Computed values

| Crystal | Space group | Theory | Result |
|---|---|---|---|
| VN (vanadium nitride) | F-43m, cubic | DFT (LDA) | DOS near EF (about ±0.2 eV) 0.936 states/eV per atom; average band velocity magnitude at EF 2.479 10⁵ m/s |
| Hf₃TiC₂N₂ | P4mm, tetragonal | vdW-DF-C09 | DOS near EF (about ±0.2 eV) 0.244 states/eV per atom |